Calculated properties

HF-modified Si(100) (1.7 HF nm⁻² added to the bare p(2×2) buckled-dimer surface), recoil ejection of F from the surface, kick along the outward normal to the F atom, which has 1 F-Si bond to the surface and is outermost, 1.18 nm² cell at 0 K
functional: r²SCAN molecular dynamics
remark: not checked against measurements
estimated outward translational energy of the desorbed F atom after a recoil of 6.825 eV: 0.16 eV
estimated outward translational energy of the desorbed F atom after a recoil of 8.42 eV: 2.05 eV